{"formula": "Hf₃Pd₃Zn₂ intermetallic", "sg": "P6₃/mcm", "case": "copper at the zinc position, 1 in 8", "xc": "r2SCAN+rVV10", "ΔE_sub [eV]": 0.56}
{"formula": "AgMgSe₂O₆", "sg": "C2/m", "case": "iodine at the selenium position, 1 in 6", "xc": "HSE06", "remark": "doubtful: the cells may be in different spin or electronic states, so their differences needn't come from the stated change", "ΔE_sub [eV]": 1.11}
{"formula": "strontium calcium bismuth oxide (Sr₂Ca₃Bi₂O₂)", "sg": "P-4m2", "xc": "MS0", "average electron effective mass [mₑ]": 0.18}
{"formula": "Cs₂Ga₃ intermetallic", "sg": "Fmmm", "case": "neutral gallium vacancy (4-fold site), 30-atom cell, Cs-rich", "xc": "SevenNet-0 (machine-learned potential)", "defect formation enthalpy ΔH_f [eV]": 0.40}
{"formula": "ScNi intermetallic", "case": "(110) slab, about 9 Å thick, with Cu for the outermost Ni", "xc": "HSE06", "calculated VBM–CBM gap [eV]": 0.00}
{"formula": "CaNb2Ir2", "sg": "I4/mmm", "case": "Mn substituting for Ir, 1 in 10", "xc": "TM", "DOS near E_F (about ±0.4 eV) [states/eV per atom]": 0.527}
{"formula": "Ca2SnS4", "sg": "Pbam", "case": "(100) surface, 17.6 Å film", "xc": "r²SCAN", "specific surface energy [J/m2]": 0.91}
{"formula": "barium scandium silver oxide (Ba₂ScAgO₄)", "sg": "P4/mmm", "xc": "LDA", "calculated largest spacing between adjacent energy levels near the Fermi level [eV]": 1.949, "calculated electronic gap between occupied and empty levels [eV]": 1.949}
{"formula": "Y3PO3", "sg": "P-1", "case": "F substituting for O (site 3 of 3), 1 in 12", "xc": "r2SCAN+D3(BJ)-ATM", "total spin moment per cell [Bohr magnetons]": 1, "largest local magnetic moment (spin contribution) [Bohr magnetons]": 0.119}
{"formula": "Sc₃RhAu₂ intermetallic", "sg": "P4/mmm", "case": "(110) surface, 9.3 Å film", "xc": "HSE12s+SOC", "calculated VBM–CBM gap [eV]": 0.00}
{"formula": "gold bismuth arsenide (AuBi₂As)", "case": "(11-20) slab, about 10 Å thick (on the ordered crystal's own axes), with Ag for the outermost Au", "xc": "vdW-DF3-opt1", "work function φ [eV]": 4.40}
{"formula": "strontium lead selenide (SrPbSe₂)", "sg": "R-3m", "case": "(11-20) surface, 6.5 Å film", "xc": "HSE06", "calculated E_g^dir [eV]": 0.971}
{"formula": "ZnCd₃S₃Se", "sg": "Pmm2", "xc": "GGA-PBEsol", "average electron effective mass [mₑ]": 0.11}
{"formula": "yttrium scandium aluminum nitride (YSc₄AlN₆)", "sg": "P2/m", "xc": "HSE06", "calculated largest spacing between adjacent energy levels near the Fermi level [eV]": 1.169, "calculated electronic gap between occupied and empty levels [eV]": 1.169}
{"formula": "1T-niobium(IV) sulfide", "sg": "P-3m1", "xc": "LDA", "average volume per atom [Å^3/atom]": 17.8}
{"formula": "zirconium rhodium arsenide (ZrRhAs)", "sg": "F-43m", "case": "(110) surface, 4.3 Å film", "xc": "HLE17", "electron affinity χ [eV]": 3.97}